First-principles data

- ordered Sn0.1Si0.9 [R3m, no. 160]: PBEsol bulk modulus 84 GPa
- Al7 Cu2 [P-31m, no. 162], fixed Ag2Al7 cell: r2SCAN resistivity from phonons at 300 K (along c) 8.309 μΩ cm, electrons' mean free path at 300 K 10.61 nm
- C1 Pd1 V2 [R3m, no. 160]: r2SCAN (remark: without LO-TO splitting) top optical phonon 710 cm-1
- Ni2CuAl [P4/mmm]: HSE06 lowest optical phonon at the zone centre (negative if imaginary) 168.3 cm⁻¹